Simulation summary

When Li<sub>2</sub>ZrSeO<sub>6</sub> [R3] is calculated with PET-OMat-S+D3(BJ) (machine-learned potential), the lowest Γ-point phonon frequency excluding acoustic modes (imaginary reported as negative) is 165.2 1/cm.
We ran r²SCAN on Hf<sub>4</sub>Ti<sub>3</sub>N<sub>7</sub> [C2/m] (-2% uniaxial strain parallel to [010]) and found that its longest Ti–neighbour distance in the first coordination sphere is 2.295 Å and its mean transverse strain ε<sub>trans</sub> is 0.508 %.
When Sn3GeO8 [P2] (-1% uniaxial strain along [010]) is calculated with rSCAN, the average volume per atom is 11 Å³/atom.
We ran LDA on SiGe [Imm2] and found that its isotropic aggregate V<sub>S</sub> is 3.910 km/s and its elastic-constant Debye temperature T<sub>D</sub> is 469.1 K.
When selenium (Se) [P3<sub>1</sub>21] is calculated with r²SCAN (remark: doubtful: it relaxed to a cell whose proportions differ from the given one's by over 8%), the lowest Γ-point phonon frequency excluding acoustic modes (imaginary reported as negative) is 93.15 1/cm.
We ran PBE on a two-dimensional crystal of zirconium nitride bromide (ZrNBr) (remark: without LO-TO splitting) and found that its highest Γ-point phonon frequency is 626 1/cm.
When In<sub>2</sub>AlP<sub>2</sub>Sb [Imm2] is calculated with SCAN, the electron effective mass is 0.09 m0.
We ran rVV10 on ordered SnTe<sub>0.5</sub>Se<sub>0.5</sub> [Pmc2<sub>1</sub>] and found that its density ρ is 5.821 g cm⁻³, its average nearest-neighbor distance is 2.869 Å, its lattice parameter along the a axis is 4.391 Å, its b-axis lattice constant is 4.733 Å, its c lattice constant is 12.19 Å and its average of the 3 shortest interatomic distances from the Sn site is 2.940 Å.